DFT results

We ran DD-PBE0 on HSE06 geometries on B on Al's site next to a vacancy of N in wurtzite AlN (P63mc) (charge 0, spin 1/2, about Cs symmetry, nucleus: Al with 3 N at 1.90 to 1.92 Å, 3.34 Å from the atom with the most spin, mean of 2 alike) and found that its ²⁷Al nuclear quadrupole coupling constant (NQCC) is 5.85 MHz and its Voronoi spin population of the atom is 0.050 electrons.
We ran DD-PBE0 on HSE06 geometries on the Va_O–Va_O complex in θ-aluminum oxide (charge +1, spin 1/2, on the O site with 3 Al at a mean 1.83 Å and the O site with 3 Al at a mean 1.79 Å, about C1 symmetry, nucleus: Al with 3 O at 1.77 to 1.82 Å, 2.62 Å from the atom with the most spin) (remark: this charge is never the stable one) and found that its ²⁷Al nuclear quadrupole coupling constant (NQCC) is 9.94 MHz and its Voronoi spin population of the atom is 0.082 electrons.